{"formula": "clean (110) surface of tantalum", "case": "surface Ta atom (bonded to 10 Ta, and to W and Cl of the adsorbate; 0.1 Å below the adsorbate-free surface's top heavy atom) beside the adsorbed product of the step WCl4* → WCl3* + Cl* (earlier: WCl5 dissociates at its bond to Cl), coverage 0.81 × 10¹⁴ cm⁻²", "xc": "r2SCAN ΔSCF on r2SCAN+rVV10 geometries", "remark": "its lab check passed, but had no case like this; the product may have lower forms", "Ta 4f7/2 binding energy (referenced to the Fermi level, calibrated to one measured line) [eV]": 21.74, "ΔEB(Ta 4f7/2) relative to the substrate line [eV]": 0.18, "initial-state contribution to the Ta 4f7/2 core-level shift relative to the substrate peak [eV]": 0.11, "final-state (screening) contribution to the Ta 4f7/2 binding energy shift from the substrate line [eV]": 0.07}
{"formula": "bare, distorted (100) surface of cubic TaN", "case": "surface Ta atom (bonded to 4 N, and to C of the adsorbate; 0.7 Å below the adsorbate-free surface's top heavy atom; one of 2 alike) beside reacted CF (split into C (on N and Ta) and F (on Ta)), coverage 0.65 × 10¹⁴ cm⁻²", "xc": "RPBE ΔSCF on r2SCAN+rVV10 geometries", "remark": "its lab check passed, but had no case like this; the thin slab distorts; the surface is metastable, as it has a lower form; the slab is probably too thin, so it may be 0.4 eV off; its calibration, in a metal, may not carry over; other products may be lower", "Ta 4f7/2 binding energy (referenced to the Fermi level, calibrated to one measured line) [eV]": 23.49}